First-principles data

quartz (silicon(IV) oxide) (P3221, No. 154) was studied in HSE06 (remark: doubtful: it includes the strain energy of another functional's geometry), where its E − E(C2221) equals 6.51 meV per atom.